Calculated properties

According to G0W0 with the Bethe-Salpeter equation (from r²SCAN), LaTiSbO6 in P312, No. 149 (remark: estimated for the indirect exciton, with the direct one at 4.55 eV) has a computed G0W0+BSE optical gap of 4.39 eV.

At the DFT (r2SCAN) level, Na2ZnTiO4 in Pc shows a G-modulus of 27 GPa and a modulus of elasticity in tension of 72 GPa.

At the r²SCAN+D4 level, TiTe5 in Cmcm shows a G-modulus of 11 GPa and a modulus of elasticity in tension of 28 GPa.

At the r²SCAN+rVV10 level, Cs2Cu2TiSnO6 in P2/c, No. 13 shows a magnetic moment per atom of 0.00 μB/atom.